1. Pt3 V1 (Pm-3m): optB88-vdW (remark: without LO-TO splitting) ω_max(Γ) 176 cm-1
2. InAlP2 (I-42d), -3% biaxial strain in the (001) plane: HSE06 lattice strain Δd/d_0 of the (001) planes 3.008 %
3. MgIn2GeN4 (I-42m), -1.5% biaxial strain in the (100) plane: HSE06 volume per atom 13 Å^3/atom
4. beta-oxalic acid, at p = 4 GPa: GW (G0W0@HSE06) calculated min. direct gap 7.217 eV
5. TiIrAl5 (P4/mmm): SCAN DOS near E_F (about ±0.2 eV) 0.416 states/eV per atom
6. BaSr3Bi2O (Immm): HSE12+SOC (remark: doubtful: the cell and its end members may not have kept one structure) formation energy referenced to the I4/mmm phases of Ba4Bi2O and Sr4Bi2O 54.05 meV per atom
7. Cu1 Ni1 P2 Y1 (I-4m2): r2SCAN volume per atom 15 Å^3/atom
8. CoAu2AgIn (P3m1): PBEsol+DMFT maximum dynamically screened moment of a d shell in the paramagnetic state 1.420 μ_B, maximum instantaneous local moment of a d shell 1.766 μ_B, quasiparticle mass renormalisation 4.619
9. Br5 Cl1 In2 (P1): SevenNet-l3i5+D3(BJ) (machine-learned potential) volume per atom 31 Å^3/atom
10. Al3 Pt1 (Pm-3m): r2SCAN+SOC DOS near E_F (about ±0.2 eV) 0.413 states/eV per atom
11. Nb1 S3 Te1 Ti1 (P3m1): rVV10 density ρ 4.634 g/cm3, average nearest-neighbor distance ⟨d_NN⟩ 2.536 Å, unit cell dimension a 3.455 Å, length of lattice vector c 12.64 Å, average of the 3 shortest interatomic distances from the Ti site 2.398 Å
12. Fe6 Mo1 Si4 W1 (I4/mmm): r2SCAN calculated electronic band gap 0.0 eV
13. Al3 Cu3 Rh2 (P-62m): r2SCAN density ρ 7.319 g/cm3, average nearest-neighbor distance ⟨d_NN⟩ 2.494 Å, unit cell dimension a 6.674 Å, length of lattice vector c 2.808 Å, average of the 11 shortest interatomic distances from the Rh site 2.605 Å
14. Ge1 P1 Tl1 (P3m1): PBEsol (remark: without LO-TO splitting) ω_max(Γ) 346 cm-1
15. Nb1 Ta1 Zr1 (I4mm), using the TiTaNb cell parameters: r2SCAN (remark: doubtful) room-temperature resistivity 50 μΩ cm
16. As1 Ga4 P3 (P3m1): PBEsol volume per atom 21 Å^3/atom